Computed values

crystal	space group	method	remark	net magnetic moment μ [μB/atom]
Mg16Nb31SbO96	No. 1	r²SCAN	-	0.00
CrNi15Sb4	No. 123	r²SCAN	the magnetic order is undecided	0.20
rock-salt chromium nitride	No. 225	r2SCAN+rVV10	-	0.00
Ba4Bi3	I-43d	r²SCAN	-	0.00